(101)-oriented α-cristobalite SiO2 with 4.9 × 10¹⁴ surface OCH3 groups/cm², surface C atom (bonded to 3 H, and to N of the adsorbate; 0.5 Å above the adsorbate-free surface's top heavy atom) beside reacted aniline (split into C7H9N (with CH3 from the slab, with no bond to the surface) and H (on O)), at a coverage of 0.61/nm²; HSE06 ΔSCF on r²SCAN+rVV10 geometries (remark: its lab check passed, but had no case like this; other products may be lower); C 1s core ionization energy (relative to the vacuum level of the surface with no adsorbate, calibrated using one experimental peak) 290.43 eV
clean monoclinic HfO2(-111) slab, C atom (bonded to 3 H and C; one of 2 alike) of intact adsorbed acetone, at a coverage of 0.76/nm²; PBEsol ΔSCF on r²SCAN+rVV10 geometries (remark: its lab check passed, but had no case like this; a bond of the surface opens); C 1s core ionization energy (relative to the vacuum level of the surface with no adsorbate, calibrated using one experimental peak) 289.55 eV